DFT results

CaF2 (Fm-3m), Ru substituting for Ca, 1 in 8 by TASK → M_tot per cell 4 μ_B, max. atomic spin moment ms 3.574 μ_B
Al12 Ti1(001) slab (Im-3), 11.4 Å thin film by MS1 → work function Φ 4.14 eV